formula  space group  system  functional  remark  result  measured
TiMnIrRu  P-43m  -  PET-OMat-S (machine-learned potential)  -  formation energy from the elements -0.46 eV/atom  -
Ir2FeCr  Pmmm, #47  -  LDA  -  formation energy from the elements -0.13 eV/atom  -
Sn2PdNi  P21/m, #11  -  PET-OMat-S (machine-learned potential)  -  compression modulus 98 GPa  -
B2 MnNi  -  uniaxially strained by +1% along [001]  PBEsol+SOC  -  calculated bandgap 0.00 eV  unstrained MnNi (L1_0, P4/mmm): band gap = 0 eV (a metal, no gap)
Pt5Mo3  Cmmm, #65  -  HSE06  -  formation energy from the elements -0.22 eV/atom  -
KRb2Ag3O6  C2/m  C2/m order with 33% unlike pairs  r²SCAN  -  energy per atom referenced to the P2/m atomic arrangement 0.576 meV/atom  -
Ba4GeTeIBr  Imma, #74  ordered Imma structure with 100% unlike-atom pairs  HSE06  -  energy per atom referenced to the P2/m atomic arrangement 4.598 meV/atom  -
Al3Np  Pm-3m, #221  uniaxially strained by +4.5% along [110]  LDA (VWN)  not the ground state  density of states N(E) averaged over approximately EF ± 0.2 eV 1.992 states/eV per atom; average band velocity magnitude at EF 1.164 10⁵ m/s; DOS spin polarization near EF 73.27 %; largest single-site spin moment (m_max) 3.355 μ_B  unstrained Al3Np (AuCu3 type, Pm-3m): ordered moment = 1.2 μB (for Np, neutron diffraction or Mössbauer)
ZnCd4S3Te2  Cm, #8  -  Stillinger-Weber (force field)  -  volume per atom 27.2 A^3/atom  -
GaScY2N4  C2/m, #12  -  PET-OMat-S+D3(BJ) (machine-learned potential)  -  minimum optical phonon frequency ω_min at the Γ point (imaginary modes negative) -33.65 cm-1  -
Al6PtRh5  Cmmm, #65  -  HSE12  -  density of states N(E) averaged over approximately EF ± 0.4 eV 0.197 states/eV per atom  -
PdUSb2  P4/nmm, #129  +1% (001) biaxial strain  PBEsol+SOC  -  density of states N(E) averaged over approximately EF ± 0.4 eV 1.475 states/eV per atom; largest single-site spin moment (m_max) 1.448 μ_B; largest single-atom μ_orb (magnitude) 2.466 μ_B  -
Ga3Pd2RhSc3  P-62m, #189  -  LDA  doubtful: it includes the strain energy of another functional's geometry  formation energy from the elements -0.90 eV/atom  -
cesium diuranate  C2/m, #12  under biaxial strain of +2.25% in the (001) plane, other dimensions fixed  vdW-DF2  -  ΔE vs. the undeformed cell 11.39 meV/atom; average in-plane stress (tensile positive) 3.766 GPa  -
C7H6FN3O4S2  P1, #1  -  rVV10  -  compression modulus 15 GPa  -
CuNiO2  Pmmm  -0.5% uniaxial strain along [010]  r²SCAN  -  unit-cell edge length a 2.801 angstrom; cell parameter along the b axis 2.856 angstrom; cell length c 15.21 angstrom; ρ 6.317 g/cm³; avg. NN distance rNN 1.890 angstrom; smallest first-neighbour distance of nickel 1.864 angstrom  -